Simulation summary

- rhombohedral Hf$_{2}$RuAl$_{3}$ (R$\bar{3}$m): HSE lowest zone-center optical phonon frequency (negative if imaginary) 105.3 1/cm
- hexagonal Ni$_{3}$In$_{2}$Ge (P6/mmm), -1.6% biaxial strain parallel to (11$\bar{2}$0): GGA-PBEsol (remark: without LO-TO splitting) maximum zone-center phonon frequency (no LO-TO splitting) 315 1/cm
- cubic CsVF$_{3}$: HISS calculated band-gap energy 6.10 eV
- orthorhombic La$_{2}$TlTe (Cmcm): r²SCAN electronic DOS in a window of about ±0.2 eV centered on the Fermi energy 0.659 states/eV per atom
- Zn2HgGe3As6 (C2): optPBE-vdW volume per atom 25.0 Å3/atom
- Cd2Hg2SeTe3 (R3m): PET-OMAD-S (machine-learned potential) (remark: without LO-TO splitting) maximum zone-center phonon frequency (no LO-TO splitting) 176 1/cm
- Ta3NbW4 (Cmmm): optB88-vdW electronic DOS in a window of about ±0.2 eV centered on the Fermi energy 0.741 states/eV per atom
- tetragonal Hf$_{3}$ZrGe$_{4}$Sb$_{4}$ (I4mm), pressurized to 1 GPa: r²SCAN unit-cell edge length a 5.366 Å, cell parameter along the c axis 17.20 Å, mass per unit volume 9.415 g/cm³, mean nearest-neighbour (NN) spacing 2.824 Å, shortest Hf–X distance (X in the first shell) 2.857 Å, d$_{max}$ from Hf to its first coordination shell 3.132 Å
- orthorhombic Zn$_{3}$Se$_{2}$O (Cmc2$_{1}$): HSE reciprocal of the direction-averaged inverse hole effective mass 0.806 m_0
- orthorhombic Cd$_{2}$Zn$_{2}$S$_{3}$Se (Cmm2): r²SCAN (remark: without LO-TO splitting) maximum zone-center phonon frequency (no LO-TO splitting) 295 1/cm
- tetragonal copper aluminum selenide (P4$_{2}$/m), +1.5% biaxial strain parallel to (001): HSE (remark: without LO-TO splitting) maximum zone-center phonon frequency (no LO-TO splitting) 441 1/cm
- monoclinic Zn$_{2}$PCl$_{2}$ (C2/m): GGA-PBEsol bulk modulus B$_{0}$ 47 GPa
- MgTi2O4 (Cmcm): DFT-LDA electronic DOS in a window of about ±0.4 eV centered on the Fermi energy 0.410 states/eV per atom
- rhombohedral MgRh$_{5}$ (R32), pressurized to 3 GPa: r²SCAN (remark: without LO-TO splitting) maximum zone-center phonon frequency (no LO-TO splitting) 334 1/cm
- Hf3ZnAl2 (P4/mmm): PET-MAD-S 1.6 (machine-learned potential) heat of formation -0.36 eV/atom
- gahnite (zinc aluminate): SCAN0 calculated band-gap energy 7.13 eV
- orthorhombic Ba$_{5}$TeSe$_{4}$ (Immm): r²SCAN ε$_{s}$ 12.7
- rhombohedral Ba$_{3}$Ga$_{4}$O$_{9}$ (R$\bar{3}$m): AM05 calculated direct band gap 2.033 eV
- rhombohedral Rb$_{3}$ScCl$_{6}$ (R$\bar{3}$): r²SCAN highest zone-center phonon frequency of the computed cell 286.4 1/cm
- Zn3NF3 (Pm-3m): r2SCAN+D3(BJ) heat of formation -1.68 eV/atom
- tetragonal La$_{5}$YAu$_{4}$Li$_{2}$ (I4mm): r²SCAN lowest zone-center optical phonon frequency (negative if imaginary) 21.74 1/cm
- FeNbF6 (Fm-3m): r²SCAN (remark: doubtful: the run may have ended in a false, metastable or unconverged electronic or spin state; without LO-TO splitting) maximum zone-center phonon frequency (no LO-TO splitting) 872 1/cm
- Y3ScC2Te2 (P3m1): PET-OMat-S (machine-learned potential) heat of formation -0.91 eV/atom
- Ag3Cd2BiO6 (C2/m), -3% biaxial strain in the (010) plane, other dimensions held: LAK calculated band-gap energy 0.18 eV
- rhombohedral Ga$_{3}$Al$_{3}$B$_{2}$As$_{8}$ (R3m): HLE17 calculated band-gap energy 0.45 eV
- RuPt5 (C2/m): DFT-LDA calculated band-gap energy 0.00 eV
- cubic Ba$_{2}$ErPO$_{6}$ (Fm$\bar{3}$m), ε_[110] = +1.6%, uniaxial: HSE max. atomic spin moment m$_{s}$ 2.964 μ_B
- Ti2SeO (P-62m): HSE (remark: doubtful: the cell and its end members may not have kept one structure) enthalpy of mixing ΔH$_{mix}$ from the P$\bar{6}$m2 end members TiO and TiSe 493.7 meV/atom
- monoclinic Pb$_{3}$Sn$_{3}$SeS$_{5}$ (Cm), +1.5% biaxial strain parallel to (100): r²SCAN volume per atom 28.1 Å3/atom
- hexagonal SrPdP (P$\bar{6}$m2): HSE electronic DOS in a window of about ±0.2 eV centered on the Fermi energy 0.368 states/eV per atom, mean carrier speed at the Fermi energy 7.136 10⁵ m/s
- tetragonal MoPt$_{4}$ (I4/m), +1% biaxial strain parallel to (001): r²SCAN volume per atom 15.3 Å3/atom
- trigonal MgScZr (P3m1): GGA-PBEsol lowest zone-center optical phonon frequency (negative if imaginary) 100.9 1/cm, phonon contribution to the basal-plane electrical resistivity at 300 K 72.33 micro-ohm cm, 300 K lattice-scattering resistivity along c 100.5 micro-ohm cm, electron-phonon mass enhancement parameter λ 0.710, conduction-electron mean free path at 300 K 2.291 nm